| compound | space group | theory | ΔEf [eV per atom] |
|---|---|---|---|
| Ba₄P₂Te | I4̄2d | r2SCAN+rVV10 | -1.53 |
| AcSbTe | Pnma | DFT (r2SCAN) | -1.47 |